{"compound": "BaDy2NiO5", "space_group": "Pnma", "method": "r2SCAN+U", "theoretical density [g/cm3]": 8.15, "E_compound − E_competing phases [meV per atom]": -4}
{"compound": "KPt2Al3", "space_group": "P-3m1", "method": "r2SCAN", "theoretical density [g/cm3]": 6.67, "cohesive energy of the solid [eV atom⁻¹]": 4.53, "electronic DOS g(EF) [per eV per atom]": 0.382}
{"compound": "LiMn2P2", "space_group": "I4/mmm", "method": "PBEsol", "theoretical density [g/cm3]": 4.59, "electronic DOS g(EF) [per eV per atom]": 0.57}
{"compound": "Rb2KNa3As2", "space_group": "Pn-3m", "method": "r2SCAN", "theoretical density [g/cm3]": 3.14, "E_compound − E_competing phases [meV per atom]": 60, "cohesive energy of the solid [eV atom⁻¹]": 1.85}
{"compound": "CaFe2Si2", "space_group": "I4/mmm", "method": "PBE", "theoretical density [g/cm3]": 4.49, "E_compound − E_competing phases [meV per atom]": 9, "cohesive energy of the solid [eV atom⁻¹]": 4.62, "electronic DOS g(EF) [per eV per atom]": 0.71}
{"compound": "silver metaphosphate", "space_group": "P4122", "method": "PBE", "theoretical density [g/cm3]": 2.41, "E_compound − E_competing phases [meV per atom]": 18, "cohesive energy of the solid [eV atom⁻¹]": 4.59}
{"compound": "VAsO4", "space_group": "I41md", "method": "r2SCAN+rVV10", "theoretical density [g/cm3]": 5.42, "E_compound − E_competing phases [meV per atom]": 39, "cohesive energy of the solid [eV atom⁻¹]": 5.19, "electronic DOS g(EF) [per eV per atom]": 0.07}
{"compound": "Ca2CoRu3B4", "space_group": "P-4m2", "method": "r2SCAN", "theoretical density [g/cm3]": 5.43, "cohesive energy of the solid [eV atom⁻¹]": 5.63, "electronic DOS g(EF) [per eV per atom]": 0.33}
{"compound": "CuCr2S4", "space_group": "C2/m", "method": "PBE", "theoretical density [g/cm3]": 4.37, "E_compound − E_competing phases [meV per atom]": 84, "cohesive energy of the solid [eV atom⁻¹]": 3.99, "electronic DOS g(EF) [per eV per atom]": 0.61}
{"compound": "Rb2PuCl5", "space_group": "Pnma", "method": "r2SCAN+rVV10", "theoretical density [g/cm3]": 4.24, "E_compound − E_competing phases [meV per atom]": -70, "cohesive energy of the solid [eV atom⁻¹]": 3.96}
{"compound": "V5S4", "space_group": "I4/m", "method": "r2SCAN", "theoretical density [g/cm3]": 5.04, "electronic DOS g(EF) [per eV per atom]": 0.60}
{"compound": "Ni3AlC", "space_group": "Pm-3m", "method": "r2SCAN", "theoretical density [g/cm3]": 6.84, "E_compound − E_competing phases [meV per atom]": 164, "cohesive energy of the solid [eV atom⁻¹]": 5.21, "electronic DOS g(EF) [per eV per atom]": 0.39}
{"compound": "SrNi2O5", "space_group": "C2/c", "method": "r2SCAN", "theoretical density [g/cm3]": 4.94, "E_compound − E_competing phases [meV per atom]": 30, "cohesive energy of the solid [eV atom⁻¹]": 4.70}
{"compound": "PtHfTe", "space_group": "P4/nmm", "method": "r2SCAN", "theoretical density [g/cm3]": 12.98, "E_compound − E_competing phases [meV per atom]": 158, "cohesive energy of the solid [eV atom⁻¹]": 5.70, "electronic DOS g(EF) [per eV per atom]": 0.26}
{"compound": "PaCl3F2", "space_group": "C2/m", "method": "r2SCAN+rVV10", "theoretical density [g/cm3]": 3.93, "E_compound − E_competing phases [meV per atom]": 40, "cohesive energy of the solid [eV atom⁻¹]": 4.96}
{"compound": "MnZrV2O8", "space_group": "C2/m", "method": "r2SCAN+U", "theoretical density [g/cm3]": 3.87, "E_compound − E_competing phases [meV per atom]": 21}
{"compound": "CsScCl3", "space_group": "P63/mmc", "method": "r2SCAN+rVV10", "theoretical density [g/cm3]": 3.38, "E_compound − E_competing phases [meV per atom]": 4, "cohesive energy of the solid [eV atom⁻¹]": 4.16, "electronic DOS g(EF) [per eV per atom]": 0.24}
{"compound": "Cs2Fe2AuO3", "space_group": "P63", "method": "r2SCAN", "theoretical density [g/cm3]": 5.43, "cohesive energy of the solid [eV atom⁻¹]": 4.08}
{"compound": "LaSbAs", "space_group": "C2/m", "method": "r2SCAN+rVV10", "theoretical density [g/cm3]": 6.74, "E_compound − E_competing phases [meV per atom]": 41, "cohesive energy of the solid [eV atom⁻¹]": 4.54, "electronic DOS g(EF) [per eV per atom]": 0.14}
{"compound": "CaCoOsSi2", "space_group": "I-4m2", "method": "r2SCAN", "theoretical density [g/cm3]": 7.16, "E_compound − E_competing phases [meV per atom]": -1, "cohesive energy of the solid [eV atom⁻¹]": 5.42, "electronic DOS g(EF) [per eV per atom]": 0.60}
{"compound": "CdMn6O8", "space_group": "Fm-3m", "method": "r2SCAN", "theoretical density [g/cm3]": 5.77, "E_compound − E_competing phases [meV per atom]": 235, "cohesive energy of the solid [eV atom⁻¹]": 4.59, "electronic DOS g(EF) [per eV per atom]": 0.25}
{"compound": "Ca3La2Pb3", "space_group": "P63/mcm", "method": "PBE", "theoretical density [g/cm3]": 5.99, "E_compound − E_competing phases [meV per atom]": 14, "cohesive energy of the solid [eV atom⁻¹]": 3.45, "electronic DOS g(EF) [per eV per atom]": 0.22}
{"compound": "TlLu3Sc4O12", "space_group": "Pm", "method": "r2SCAN", "theoretical density [g/cm3]": 7.60, "E_compound − E_competing phases [meV per atom]": 41, "cohesive energy of the solid [eV atom⁻¹]": 6.70}
{"compound": "CsCr5Se8", "space_group": "C2/m", "method": "r2SCAN", "theoretical density [g/cm3]": 5.42, "E_compound − E_competing phases [meV per atom]": -24, "cohesive energy of the solid [eV atom⁻¹]": 3.71}
{"compound": "bismuth ferrite", "space_group": "R3m", "experiment": "BiFeO3 (R3c): density 8.38 g/cm³ (bulk)", "method": "r2SCAN+U", "theoretical density [g/cm3]": 7.99}
{"compound": "NiV3S6", "space_group": "C2/m", "method": "r2SCAN", "theoretical density [g/cm3]": 3.90, "E_compound − E_competing phases [meV per atom]": 67, "cohesive energy of the solid [eV atom⁻¹]": 4.62, "electronic DOS g(EF) [per eV per atom]": 0.44}
{"compound": "PdBi", "space_group": "P21/c", "experiment": "PdBi (sobolevskite, P63/mmc): density 11.88 g/cm³ (X-ray density)", "method": "r2SCAN", "theoretical density [g/cm3]": 11.83, "cohesive energy of the solid [eV atom⁻¹]": 3.38, "electronic DOS g(EF) [per eV per atom]": 0.48}
{"compound": "NaFeSe2", "space_group": "Fdd2", "method": "r2SCAN+rVV10", "theoretical density [g/cm3]": 4.02, "cohesive energy of the solid [eV atom⁻¹]": 3.60}
{"compound": "LiCr2F6", "space_group": "P1", "method": "r2SCAN+U", "theoretical density [g/cm3]": 3.52, "E_compound − E_competing phases [meV per atom]": 27}
{"compound": "PbNiPdF6", "space_group": "Pc", "method": "r2SCAN+U", "theoretical density [g/cm3]": 6.06}
{"compound": "Be2HfS4", "space_group": "P-3m1", "method": "r2SCAN+rVV10", "theoretical density [g/cm3]": 4.13, "E_compound − E_competing phases [meV per atom]": 91, "cohesive energy of the solid [eV atom⁻¹]": 5.21}
{"compound": "V2B2N", "space_group": "R-3m", "method": "PBE", "theoretical density [g/cm3]": 5.53, "E_compound − E_competing phases [meV per atom]": 207, "cohesive energy of the solid [eV atom⁻¹]": 6.50, "electronic DOS g(EF) [per eV per atom]": 0.63}